{"formula": "SnPbGe2", "sg": "P-4m2", "case": "P substituting for Ge, 25% P", "xc": "PBE+D3(BJ)", "density of electronic states g(E) within roughly 0.4 eV on either side of the Fermi level [states/eV per atom]": 0.298}
{"formula": "Hf2SSe2Te", "sg": "P3m1, No. 156", "case": "Sb_Te center, site fraction 1/4", "xc": "r²SCAN+D3(BJ)-ATM", "density of electronic states g(E) within roughly 0.4 eV on either side of the Fermi level [states/eV per atom]": 0.168}
{"formula": "Zr2N", "sg": "P42/mnm", "case": "C substituting for N, 1 in 8", "xc": "DFT-PBEsol", "density of electronic states g(E) within roughly 0.4 eV on either side of the Fermi level [states/eV per atom]": 0.527}
{"formula": "ordered TiS1.5Se0.5", "sg": "P3m1, No. 156", "case": "neutral V_Ti center (next to 6 S), 24-site supercell", "xc": "PBE+D3(BJ)", "remark": "doubtful: the average over energy may be far from the value at the Fermi level itself, and can even change the other way", "density of electronic states g(E) within roughly 0.4 eV on either side of the Fermi level [states/eV per atom]": 0.423}
{"formula": "RuWO4", "sg": "Cmmm, No. 65", "case": "P_O center (next to 2 Ru and 1 W), 25% P doping", "xc": "DFT (r2SCAN)", "density of electronic states g(E) within roughly 0.4 eV on either side of the Fermi level [states/eV per atom]": 0.381}
{"formula": "Nb", "sg": "Im-3m", "case": "Mn substituting for Nb, 6.25% Mn", "xc": "DFT (LDA)", "density of electronic states g(E) within roughly 0.4 eV on either side of the Fermi level [states/eV per atom]": 1.142}
{"formula": "ordered Hf0.6Zr0.4N", "sg": "C2/m, No. 12", "xc": "DFT-PBE", "density of electronic states g(E) within roughly 0.4 eV on either side of the Fermi level [states/eV per atom]": 0.316}
{"formula": "HfZrSe2Te2", "sg": "P-3m1", "case": "neutral Se vacancy, 24-atom cell", "xc": "rev-vdW-DF2", "density of electronic states g(E) within roughly 0.4 eV on either side of the Fermi level [states/eV per atom]": 0.494}
{"formula": "In2Sn2Au", "sg": "C2, No. 5", "case": "Ag_Au center (site 1 of 2), site fraction 1/6", "xc": "DFT (r2SCAN)", "density of electronic states g(E) within roughly 0.4 eV on either side of the Fermi level [states/eV per atom]": 0.383}
{"formula": "ZrTiSe4", "sg": "P2/m", "case": "under +2.4% of biaxial strain in the (100) plane", "xc": "DFT (r2SCAN)", "density of electronic states g(E) within roughly 0.4 eV on either side of the Fermi level [states/eV per atom]": 0.157}
{"formula": "VNiSi", "sg": "F-43m", "xc": "DFT-PBEsol", "remark": "doubtful", "density of electronic states g(E) within roughly 0.4 eV on either side of the Fermi level [states/eV per atom]": 1.001, "spin polarisation of the electronic states near the Fermi level [%]": 62.49}
{"formula": "TiGeSi", "sg": "Fdd2, No. 43", "case": "Ga_Si center, site fraction 1/12", "xc": "DFT-PBEsol", "density of electronic states g(E) within roughly 0.4 eV on either side of the Fermi level [states/eV per atom]": 0.383}
{"formula": "Zr2HfN3", "sg": "P-3m1, No. 164", "case": "Nb_Zr center (site 2 of 3), 8.33% Nb doping", "xc": "DFT-PBEsol", "density of electronic states g(E) within roughly 0.4 eV on either side of the Fermi level [states/eV per atom]": 0.320}
{"formula": "Al6CuRh", "sg": "P4/mmm, No. 123", "case": "Ge_Al center (next to 9 Al and 4 Rh), site fraction 1/24", "xc": "DFT (r2SCAN)", "remark": "doubtful", "density of electronic states g(E) within roughly 0.4 eV on either side of the Fermi level [states/eV per atom]": 0.384}
{"formula": "Al2RhIrRu2Ti2", "sg": "I4mm, No. 107", "xc": "DFT (r2SCAN)", "density of electronic states g(E) within roughly 0.4 eV on either side of the Fermi level [states/eV per atom]": 0.261, "Hill shear modulus [GPa]": 118.0, "polycrystalline Young's modulus (Hill) [GPa]": 302.4, "ΔE_mix vs. P4mm TiRuRhAl and P4mm TiRuIrAl [meV/atom]": -4.925, "Poisson's ratio (Voigt–Reuss–Hill average)": 0.281, "longitudinal sound velocity vl (polycrystalline) [km/s]": 6.346}
{"formula": "Si2CGe", "sg": "R3m, No. 160", "case": "B_C center (site 2 of 2), site fraction 1/8", "xc": "GFN1-xTB (tight binding)", "density of electronic states g(E) within roughly 0.4 eV on either side of the Fermi level [states/eV per atom]": 0.107}